Calculated properties

Sc lattice sites left vacant at random in scandium trialuminide (Al3Sc) [No. 221] (concentration 23% on the scandium sublattice, 5.8 per 100 sites overall) was studied in GGA-PBEsol, where its shortest Sc–Sc distance equals 3.96 Å, its minimum interatomic distance r_min for Sc-Al pairs equals 2.81 Å and its shortest Al–Al distance equals 2.71 Å.